1. amorphous oxide with a metal composition of In:Ga:Zn = 2:3:1, O atom (bonded to 3 Ga; 2.84 Å from the defect) at interstitial H (charge -1; as H on metal; nearest metals Ga at 1.7 Å, In at 2.2 Å, Ga at 2.8 Å, Zn at 2.9 Å and In at 3.0 Å): HSE06 on r²SCAN geometries (remark: such values missed their lab check; a learned potential made the glass; usually not the lowest form at this charge; includes a lasting rearrangement of the glass) quadrupole coupling C_Q of ¹⁷O 5.29 MHz
2. a-Ga-Zn-O (cation ratio Ga:Zn = 2:1), O atom (bonded to 3 Ga; 2.97 Å from the defect) at interstitial H (charge +1; as a hydroxyl; nearest metals Ga at 2.4 Å, Zn at 2.4 Å, Ga at 2.6 Å, Ga at 3.1 Å and Ga at 3.3 Å): LAK on r²SCAN geometries (remark: such values missed their lab check; a learned potential made the glass) quadrupole coupling C_Q of ¹⁷O 6.47 MHz
3. amorphous oxide with a metal composition of In:Ga:Zn = 1:3:6, O atom (bonded to 1 In, 1 Ga and 1 Zn; to 1 In, 2 Ga and 1 Zn without the defect; 3.49 Å from the defect) at an O vacancy (charge +2; the missing O was bonded to 2 Ga and 1 Zn; nearest metals Ga at 1.6 Å, Ga at 2.0 Å, Zn at 2.4 Å, Ga at 3.3 Å and Zn at 3.3 Å): LAK on r²SCAN geometries (remark: such values missed their lab check; a learned potential made the glass; includes a lasting rearrangement of the glass) quadrupole coupling C_Q of ¹⁷O 4.66 MHz
4. amorphous In-Ga-Zn oxide (In:Ga:Zn = 1:2:1), O atom (bonded to 1 In, 1 Ga and 1 Zn; 2.12 Å from the defect) at interstitial H (charge -1; as a hydroxyl; nearest metals Ga at 2.4 Å, Ga at 2.4 Å, In at 2.8 Å, Ga at 2.9 Å and Ga at 3.0 Å): HSE06 on r²SCAN geometries (remark: such values missed their lab check; a learned potential made the glass; it may ionize in a larger cell; metals trap two of the electrons, and in HSE06 such forms are almost never as stable as charge +1; includes a lasting rearrangement of the glass) quadrupole coupling C_Q of ¹⁷O -3.32 MHz